| formula | theory | remark | thermochemical threshold energy at 0 K [eV] |
|---|---|---|---|
| the gas-phase dissociative electron attachment e⁻ + BFI2 → BI2⁻ + F | CCSD(T)//ωB97X-D3(BJ) | not checked against measurements | 4.89 |
| electron-impact ion-pair formation from gas-phase InCl3 giving InCl2⁺ and Cl⁻ | ωB97M-V//ωB97X-D3(BJ) | not checked against measurements | 8.20 |